Calculated properties

formula; system; method; remark; result
Si2H6(ads) → 2 SiH3(ads) on Mo(321) with 6.3 preadsorbed Br atoms per nm²; supercell area of 1.11 nm²; RPBE//rev-vdW-DF2; "the layer rearranges into a higher form than its reference, and a lower one may exist; the barrier may be far too high, as the path may not begin at the reactant's lowest pose; only an estimate, as no saddle converged"; reverse activation barrier from the separately adsorbed products 2.56 eV
loss of one H atom from adsorbed CH3OH to the Ru(0001) surface, leaving CH2OH* and H*, at a C2H5 precoverage of 5.9 per nm²; supercell area of 1.02 nm²; RPBE//rev-vdW-DF2; the barrier may be too high, as the path starts above the reactants' lowest state; "reverse activation barrier from the separately adsorbed products 0.81 eV; energy of the transition state relative to the gas-phase reactant 1.85 eV"